crystal & case & method & remark & potential energy relative to the slab at rest and the projectile at infinity [eV] \\
\hline
clean (100) surface of TiN & one impact of a neutral 50 eV Ar atom, θ = 0°, impact point 0.1 Å from the topmost atom, N, trajectory 0.10 Å from top-level N and 0.10 Å from Ti lying 2.2 Å beneath the top, T = 0 K, at the instant of maximum force on the projectile & DFT (r2SCAN) & not checked against measurements; one trajectory, not a mean & 20.25 \\
clean (100)-oriented tungsten surface & one impact of a neutral 25 eV He atom, incidence along the surface normal, lateral distance 1.21 Å to one W at the top and 1.58 Å to another W at the top, slab temperature 0 K, at peak projectile force & r2SCAN+rVV10 on r2SCAN geometries & not checked against measurements; one trajectory, not a mean & 21.20 \\
free monolayer of h-BN & one impact of a neutral 5 eV H atom, incident along the normal, aimed at a point 0.1 Å from the highest B atom, on a line that passes 0.10 Å from B at the top and 1.38 Å from N at the top, slab at 0 K, at the moment of the greatest force on the projectile & RPBE on r2SCAN geometries & not checked against measurements; one trajectory, not a mean & 4.84 \\
clean (100) surface of MgO & one impact of a neutral 35 eV Ar atom, incident along the normal, aimed at a point 0.1 Å from the middle of the widest gap between the top atoms, on a line that passes 1.40 Å from O at the top and 1.45 Å from Mg at the top, slab at 0 K, at the moment of the greatest force on the projectile & DFT (r2SCAN) & not checked against measurements; one trajectory, not a mean & 14.91 \\
Cl/Si(100)-(2×1) (two Cl per dimer, one on each atom) & one impact of a neutral 75 eV Ar atom, θ = 0°, impact point 0.1 Å from the uppermost Si atom, impact parameter 0.75 Å to an Cl at +1.9 Å and 0.10 Å to an Si at 0 Å relative to the top, T_s = 0 K, at the instant of maximum projectile force & RPBE on r2SCAN geometries & not checked against measurements; one trajectory, not a mean & 26.22 \\
chlorinated monoclinic HfO2(-111) bearing 2.3 terminal Cl/nm² and 6.9 μ-Cl/nm² & one impact of a neutral 50 eV Ar atom, incident along the surface normal, impact point 0.1 Å from the centre of the widest gap among the topmost atoms, path 0.14 Å from O at 0.6 Å below the top and 1.89 Å from Hf at 0.1 Å below the top, substrate at 0 K, snapshot at maximum force on the projectile & DFT (r2SCAN) & not checked against measurements; one trajectory, not a mean & 20.10 \\
GaN(0001) at an Cl coverage of 3/4 relative to the outermost Ga atoms & one impact of a neutral 35 eV Ar atom, incident along the surface normal, impact point 0.1 Å from the centre of the widest gap among the topmost atoms, path 0.89 Å from Ga at 0.1 Å below the top and 0.96 Å from N at 0.7 Å below the top, substrate at 0 K, snapshot at maximum force on the projectile & r2SCAN+rVV10 on r2SCAN geometries & not checked against measurements; one trajectory, not a mean & 15.96 \\